Computed values

Crystal	Space group	Functional	Result
Au3 Ga4 Sb1 Sr2	P-4m2	r²SCAN	C$_{abs}$/V of a small sphere in water (400–700 nm) 17 μm²/μm³; C$_{abs}$/V of a small sphere in water (700–1350 nm) 5.0 μm²/μm³
Bi1 Ca1 O3	R3	HSE	computed energy band gap 3.08 eV
Al1 Ni1 Pt6	Fmmm	r²SCAN	bulk modulus B$_{0}$ 244 GPa
C$_{12}$H$_{12}$Cl$_{4}$N$_{2}$Pt	P-1	r²SCAN+rVV10	electron effective mass m* 2.40 m_e
Hf2 La1 Li1 N4	Cmcm	r²SCAN	cohesive energy E$_{c}$ including the spin-orbit interaction 6.32 eV/atom
Cr1 P1 Ti1	P-62m	r²SCAN	average Bader charge of Ti 1.37 e; average Bader charge of Cr 0.32 e; average Bader charge of P -1.69 e
perovskite NdNiO$_{3}$	Pnma	r²SCAN+U	reflectivity at 450 nm 12 %; reflectivity at 550 nm 15 %; reflectivity at 633 nm 21 %; reflectivity at 650 nm 23 %
C$_{20}$H$_{13}$BrO$_{5}$	P-1	r²SCAN+rVV10 shifted to the HSE06 gap	computed blueshift of the absorption onset from the bandgap 0.12 eV; energy at which direct absorption first reaches 10 per micrometre 3.29 eV; α at 589 nm (direct transitions only) 0.00 per μm; theoretical maximum power conversion efficiency of a 0.5 μm thick solar cell from direct absorption 11.1 %
S3 Tl1 Y1 Zn1	Cmcm	r²SCAN	energy offset between the first and second valence bands 0.41 eV
Al4 La2 Pt3 Si2	Cmmm	r²SCAN	Al 3p PDOS per atom integrated over occupied states 2.1; barycentre of the filled part of the Al 3p band referenced to the Fermi energy -3.57 eV; Si 3p PDOS per atom integrated over occupied states 2.8; barycentre of the filled part of the Si 3p band referenced to the Fermi energy -3.14 eV
LaMg3Pd2	P6/mmm	r²SCAN	CIELAB lightness 83; a* 1; colour coordinate b* 9; C*$_{ab}$ 9
Gd2O2(CN2)	P-3m1	r²SCAN shifted to the HSE06 gap	energy at which direct absorption first reaches 1 per micrometre 5.13 eV; computed blueshift of the absorption onset from the bandgap 0.02 eV; energy at which direct absorption first reaches 10 per micrometre 5.47 eV; α at 589 nm (direct transitions only) 0.00 per μm; theoretical maximum power conversion efficiency of a 0.5 μm thick solar cell from direct absorption 0.0 %